Calculated properties

Compound, Space group, Theory, Result
Sc3Pt2Si3, Cmcm, DFT (r2SCAN), EFG Vzz (Pt) 19.3 ×10²¹ V/m²; asymmetry parameter of the electric field gradient at Pt 0.10
ZnNiAu2O6, "C2/c, no. 15", r2SCAN+U, EFG Vzz (Au) 6.17 ×10²¹ V/m²; asymmetry parameter of the electric field gradient at Au 0.39; Au quadrupolar coupling constant CQ (absolute value) 81.6 MHz; highest nuclear quadrupole resonance frequency of gold 41.8 MHz
Y5Ir2Ag2, "Cmce, no. 64", DFT (r2SCAN), EFG Vzz (Ir) -15.0 ×10²¹ V/m²; asymmetry parameter of the electric field gradient at Ir 0.85; Ir quadrupolar coupling constant CQ (absolute value) 296 MHz; highest nuclear quadrupole resonance frequency of iridium 165 MHz
YAu2Ga2, I4/mmm, DFT (r2SCAN), EFG Vzz (Au) -19.0 ×10²¹ V/m²; asymmetry parameter of the electric field gradient at Au 0.00; Au quadrupolar coupling constant CQ (absolute value) 251 MHz; highest nuclear quadrupole resonance frequency of gold 125 MHz
Ca4RhSn, C2/c, DFT (r2SCAN), EFG Vzz (Rh) -12.5 ×10²¹ V/m²; asymmetry parameter of the electric field gradient at Rh 0.44; EFG Vzz (Sn) 13.7 ×10²¹ V/m²; asymmetry parameter of the electric field gradient at Sn 0.04
SrMgAuGa2, Imm2, DFT (r2SCAN), EFG Vzz (Au) 17.6 ×10²¹ V/m²; asymmetry parameter of the electric field gradient at Au 0.35; Au quadrupolar coupling constant CQ (absolute value) 233 MHz; highest nuclear quadrupole resonance frequency of gold 119 MHz
Ca2AuZn3Al4, "P-4m2, no. 115", DFT (r2SCAN), EFG Vzz (Au) -8.54 ×10²¹ V/m²; asymmetry parameter of the electric field gradient at Au 0.00
Pd8Pt2Ga, "C2/m, no. 12", DFT (r2SCAN), EFG Vzz (Pt) -4.68 ×10²¹ V/m²; asymmetry parameter of the electric field gradient at Pt 0.01
Ba13Au2, "P-1, no. 2", DFT (r2SCAN), EFG Vzz (Au) -4.42 ×10²¹ V/m²; asymmetry parameter of the electric field gradient at Au 0.83; Au quadrupolar coupling constant CQ (absolute value) 58.5 MHz; highest nuclear quadrupole resonance frequency of gold 32.4 MHz
K2CaHgSb2, "Ibam, no. 72", r2SCAN+rVV10, EFG Vzz (Hg) -7.32 ×10²¹ V/m²; asymmetry parameter of the electric field gradient at Hg 0.88; Hg quadrupolar coupling constant CQ (absolute value) 68.5 MHz; highest nuclear quadrupole resonance frequency of mercury 38.4 MHz
NiIr3Sb12, "R-3, no. 148", r2SCAN+rVV10, EFG Vzz (Ir) -3.73 ×10²¹ V/m²; asymmetry parameter of the electric field gradient at Ir 0.12
RhCuAuZn, Pmmm, DFT (r2SCAN), EFG Vzz (Au) 20.8 ×10²¹ V/m²; asymmetry parameter of the electric field gradient at Au 0.29; Au quadrupolar coupling constant CQ (absolute value) 276 MHz; highest nuclear quadrupole resonance frequency of gold 140 MHz
Cr2Rh3Ir3, "P-6m2, no. 187", DFT (r2SCAN), EFG Vzz (Ir) -5.98 ×10²¹ V/m²; asymmetry parameter of the electric field gradient at Ir 0.01; Ir quadrupolar coupling constant CQ (absolute value) 118 MHz; highest nuclear quadrupole resonance frequency of iridium 59.0 MHz
HfRhPtCu, Pmmm, DFT (r2SCAN), EFG Vzz (Hf) -5.28 ×10²¹ V/m²; asymmetry parameter of the electric field gradient at Hf 0.90; Hf quadrupolar coupling constant CQ (absolute value) 430 MHz; highest nuclear quadrupole resonance frequency of hafnium 84.2 MHz
IrInGa, Pnma, DFT (r2SCAN), EFG Vzz (Ir) -12.6 ×10²¹ V/m²; asymmetry parameter of the electric field gradient at Ir 0.54; Ir quadrupolar coupling constant CQ (absolute value) 249 MHz; highest nuclear quadrupole resonance frequency of iridium 130 MHz
RhPtZn4Ge2, "P-6m2, no. 187", DFT (r2SCAN), EFG Vzz (Pt) 5.63 ×10²¹ V/m²; asymmetry parameter of the electric field gradient at Pt 0.00
Au2GeSb, "Pmmn, no. 59", DFT (r2SCAN), EFG Vzz (Au) -7.89 ×10²¹ V/m²; asymmetry parameter of the electric field gradient at Au 0.49; Au quadrupolar coupling constant CQ (absolute value) 104 MHz; highest nuclear quadrupole resonance frequency of gold 54.2 MHz
Sr3Au2Zn9, Immm, DFT (r2SCAN), EFG Vzz (Au) 26.5 ×10²¹ V/m²; asymmetry parameter of the electric field gradient at Au 0.53; Au quadrupolar coupling constant CQ (absolute value) 351 MHz; highest nuclear quadrupole resonance frequency of gold 184 MHz
SrHgZn2F8, "I-4, no. 82", DFT (r2SCAN), EFG Vzz (Hg) -1.38 ×10²¹ V/m²; asymmetry parameter of the electric field gradient at Hg 0.00
RbHgGaF6, "P312, no. 149", DFT (r2SCAN), EFG Vzz (Hg) 15.6 ×10²¹ V/m²; asymmetry parameter of the electric field gradient at Hg 0.00
Sc5Pt2Au, "Pbam, no. 55", DFT (r2SCAN), EFG Vzz (Pt) 31.3 ×10²¹ V/m²; asymmetry parameter of the electric field gradient at Pt 0.96; EFG Vzz (Au) -20.5 ×10²¹ V/m²; asymmetry parameter of the electric field gradient at Au 0.43; Au quadrupolar coupling constant CQ (absolute value) 272 MHz; highest nuclear quadrupole resonance frequency of gold 140 MHz
Hf4NiIr, "I422, no. 97", DFT (r2SCAN), EFG Vzz (Hf) -19.7 ×10²¹ V/m²; Hf quadrupolar coupling constant CQ (absolute value) 1605 MHz; highest nuclear quadrupole resonance frequency of hafnium 309 MHz; EFG Vzz (Ir) -11.8 ×10²¹ V/m²
AuS3O9F3, "P21/c, no. 14", r2SCAN+rVV10, EFG Vzz (Au) -13.3 ×10²¹ V/m²; asymmetry parameter of the electric field gradient at Au 0.17; Au quadrupolar coupling constant CQ (absolute value) 176 MHz; highest nuclear quadrupole resonance frequency of gold 88.3 MHz
K3Hg2, "Immm, no. 71", DFT (r2SCAN), EFG Vzz (Hg) 7.46 ×10²¹ V/m²; asymmetry parameter of the electric field gradient at Hg 0.59; Hg quadrupolar coupling constant CQ (absolute value) 69.8 MHz; highest nuclear quadrupole resonance frequency of mercury 36.9 MHz